CAM-B3LYP gives Mg2Mn2TeSe3 in Fmm2 (remark: not the ground state; doubtful: it includes the strain energy of another functional's geometry) an enthalpy of mixing ΔH_mix from the P-4m2 end members MgMnTe2 and MgMnSe2 of 12.33 meV atom⁻¹.